DFT results

* MnIrPtZn (space group P4mm): DFT (r2SCAN) density 15.03 g/cm³, decomposition energy ΔEd (compound minus competing phases) 62 meV/atom, cohesive energy (E_coh) 4.87 eV atom⁻¹, density of states at the Fermi level 0.57 per eV per atom
* CaFe2O4 (space group Cmmm): r2SCAN+U density 4.32 g/cm³, decomposition energy ΔEd (compound minus competing phases) 117 meV/atom [observed: CaFe2O4 (Pnma): density = 4.68 g/cm³]